First-principles data

At the optB88-vdW on rev-vdW-DF2 geometries level, an ordered monolayer of the amine C18H39N (R-NH2 → RNH2*, R = octadecyl) on unmodified gold (111) (coverage 5.49 molecules nm⁻², 2 per surface cell) (remark: this kind of calculation missed its lab check; such changes were mostly too negative; noisy by about 0.05 eV; without the herringbone reconstruction; not every molecule is bonded to the surface) shows a change in work function on coating of -2.17 eV. According to rev-vdW-DF2, an ordered monolayer of the phosphonic acid C6H7O3P (R-PO(OH)2 → RPO3* + H2, R = phenyl) on bare Ag(111) (3.47 molecules per nm², 1 per cell) (remark: this kind of calculation missed its lab check; such changes were mostly too negative) has a change in work function on coating of -0.03 eV. At the optB88-vdW on rev-vdW-DF2 geometries level, an ordered monolayer of the amine C10H6F17N (R-NH2 → RNH2*, R = 1H,1H,2H,2H-perfluorodecyl) on bare rutile GeO2(110) (2.24 molecules per nm², 2 per cell) (remark: this kind of calculation missed its lab check; sensitive to the slab's thickness; such changes were mostly too negative) shows a change in work function on coating (the step in the vacuum level, with no band bending) of -1.56 eV. At the r²SCAN+rVV10 on rev-vdW-DF2 geometries level, an ordered monolayer of the carboxylic acid C7H6O2 (R-COOH → RCOO* + ½ H2, R = phenyl) on bare Ti(0001) (4.49 molecules per nm², 2 per cell) (remark: this kind of calculation missed its lab check; r2SCAN+rVV10's magnetism here may be an artefact; such changes were mostly too negative; a carboxylate has bent over, and binds through its carbon too; without spin, though the layer may be magnetic) shows a change in work function on coating of -1.58 eV. At the r²SCAN+rVV10 on rev-vdW-DF2 geometries level, an ordered monolayer of the carboxylic acid C12H25NO2 (R-COOH → RCOO* + H*, R = 11-aminoundecyl, H* on a surface anion) on uncoated rutile-phase TiO2(110) (coverage 5.23 molecules nm⁻², 2 per surface cell) (remark: this kind of calculation missed its lab check; sensitive to the slab's thickness; such changes were mostly too negative; not every molecule is bonded to the surface; protons moved, so the layer isn't quite the equation's product) shows a change in work function on coating (the step in the vacuum level, with no band bending) of -2.20 eV. According to BEEF-vdW on rev-vdW-DF2 geometries, an ordered monolayer of the phosphonic acid C12H24F3O3P (R-PO(OH)2 → RPO3H* + H*, R = 12,12,12-trifluorododecyl, H* on a surface anion) on bare wurtzite ZnO(10-10) (2.98 molecules per nm², 1 per cell) (remark: this kind of calculation missed its lab check; such changes were mostly too negative) has a change in work function on coating (the step in the vacuum level, with no band bending) of 0.20 eV. At the BEEF-vdW on rev-vdW-DF2 geometries level, an ordered monolayer of the amine C10H6F17N (R-NH2 → RNH2*, R = 1H,1H,2H,2H-perfluorodecyl) on uncoated rutile-phase SnO2(110) (coverage 1.86 molecules nm⁻², 2 per surface cell) (remark: this kind of calculation missed its lab check; sensitive to the slab's thickness; such changes were mostly too negative) shows a change in work function on coating (the step in the vacuum level, with no band bending) of -1.29 eV. According to optB88-vdW on rev-vdW-DF2 geometries, an ordered monolayer of the alkyne C10H18 (R-C≡CH → RCC* + ½ H2, R = octyl) on unmodified aluminum (111) (coverage 4.84 molecules nm⁻², 1 per surface cell) (remark: this kind of calculation missed its lab check; such changes were mostly too negative; noisy by about 0.05 eV; a thicker slab binds a little more weakly) has a change in work function on coating of -1.39 eV. According to r²SCAN+rVV10 on rev-vdW-DF2 geometries, an ordered monolayer of the silanetriol C10H7F17O3Si (O-H* + R-Si(OH)3 → O-Si(OH)2R* + H2O, R = 1H,1H,2H,2H-perfluorodecyl) on 4H-SiC (0001) bearing a single OH on each uppermost Si atom (coverage 3.49 molecules nm⁻², 2 per surface cell) (remark: this kind of calculation missed its lab check; on the hexagonally stacked one of this polytype's two terraces; such changes were mostly too negative; the silanes aren't cross-linked; the uncoated slab has two close forms, which differ in work function) has a change in work function on coating (the step in the vacuum level, with no band bending) of 0.94 eV. According to rev-vdW-DF2, an ordered monolayer of the carboxylic acid C19H38O2 (R-COOH → RCOO* + ½ H2, R = octadecyl) on unmodified copper (110) (coverage 3.72 molecules nm⁻², 1 per surface cell) (remark: this kind of calculation missed its lab check; such changes were mostly too negative; a thicker slab binds a little more weakly) has a change in work function on coating of -0.31 eV. At the BEEF-vdW on rev-vdW-DF2 geometries level, an ordered monolayer of the amine C4H11N (R-NH2 → RNH2*, R = butyl) on unmodified niobium (110) (coverage 4.34 molecules nm⁻², 1 per surface cell) (remark: this kind of calculation missed its lab check; such changes were mostly too negative) shows a change in work function on coating of -2.44 eV. According to rev-vdW-DF2, an ordered monolayer of the phosphonic acid C6H6F9O3P (R-PO(OH)2 → RPO3H* + H*, R = 1H,1H,2H,2H-perfluorohexyl, H* on a surface anion) on bare monoclinic WO3(001) (3.69 molecules per nm², 2 per cell) (remark: this kind of calculation missed its lab check; such changes were mostly too negative; protons moved, so the layer isn't quite the equation's product) has a change in work function on coating (the step in the vacuum level, with no band bending) of -0.31 eV. According to BEEF-vdW on rev-vdW-DF2 geometries, an ordered monolayer of the carboxylic acid C12H25NO2 (R-COOH → RCOO* + ½ H2, R = 11-aminoundecyl) on bare RuAl(110) (3.99 molecules per nm², 1 per cell) (remark: this kind of calculation missed its lab check; r2SCAN+rVV10's magnetism here may be an artefact; such changes were mostly too negative) has a change in work function on coating of -2.11 eV. At the r²SCAN+rVV10 on rev-vdW-DF2 geometries level, an ordered monolayer of the phosphonic acid C6H7O3P (R-PO(OH)2 → RPO3* + H2, R = phenyl) on bare (110) surface of NiAl (coverage 3.46 molecules nm⁻², 2 per surface cell) (remark: this kind of calculation missed its lab check; such changes were mostly too negative; the molecules pull a cation off the surface, and may etch it) shows a change in work function on coating of -1.96 eV. At the rev-vdW-DF2 level, an ordered monolayer of the thiol C8H18S (R-SH → RS* + H*, R = octyl, H* on a surface anion) on bare hexagonal La2O3(0001) (3.74 molecules per nm², 2 per cell) (remark: this kind of calculation missed its lab check; such changes were mostly too negative; includes a rearrangement of the surface) shows a change in work function on coating (the step in the vacuum level, with no band bending) of -0.43 eV. At the optB88-vdW on rev-vdW-DF2 geometries level, an ordered monolayer of the phosphonic acid C18H39O3P (R-PO(OH)2 → RPO3H* + ½ H2, R = octadecyl) on bare Ni(111) (3.85 molecules per nm², 1 per cell) (remark: this kind of calculation missed its lab check; such changes were mostly too negative; noisy by about 0.05 eV) shows a change in work function on coating of -1.09 eV.